When a Ti atom (bonded to 3 O and 5 C) of gaseous trimethoxo(pentamethylcyclopentadienyl)titanium (Ti(C5Me5)(OMe)3) (isolated molecule) is calculated with HSE06 ΔSCF on r2SCAN+rVV10 geometries (remark: less sure for a transition metal in a compound), the ΔE$_{B}$(Ti 2p3/2) relative to Ti bound to 4 Cl in TiCl$_{4}$(g) is -3.49 eV.